Computed values

At the r2SCAN level, Sc3PdCu2In3 (P-62m) shows an elastic modulus c11 of 163 GPa, an elastic modulus c12 of 65.5 GPa, an elastic modulus c13 of 85.7 GPa, an elastic modulus c33 of 98.1 GPa and an elastic modulus c44 of 72.0 GPa.
According to r²SCAN+rVV10, YCsS4 (P4/nbm) has a nearest-neighbour S–S distance of 2.11 Å, a first-neighbor distance r(Y–S) of 2.85 Å and a first-neighbor distance r(Cs–S) of 3.56 Å.
According to r2SCAN, the Mössbauer hyperfine parameters of 119Sn in SnAgYSr (F-43m) has an isomeric shift of Sn referred to CaSnO3 or SnO2 of 1.94 mm/s and a quadrupole splitting ΔEQ of Sn of 0.00 mm/s.
At the r²SCAN+U level, cubic perovskite CoLaO3 shows an EFG tensor eigenvalue Vzz for La of 0.00 ×10²¹ V/m², an EFG tensor eigenvalue Vzz for Co of 0.00 ×10²¹ V/m², an EFG tensor eigenvalue Vzz for O of 11.0 ×10²¹ V/m², an O-site field-gradient asymmetry parameter of 0.00, a magnitude of the O quadrupole coupling constant of 6.79 MHz and a highest-frequency O NQR line of 2.04 MHz.